Simulation summary

B3LYP-D4/C-PCM with no outer waters run on aqueous [Pt(NO3)(H2O)3]⁺, square planar, singlet, ligand bound by 1 O; ligand, in any protonation state: nitrate finished: bond length from Pt to the ligand's O = 2.017 Å, shortest bond length from Pt to water = 2.035 Å, longest bond length from Pt to water = 2.050 Å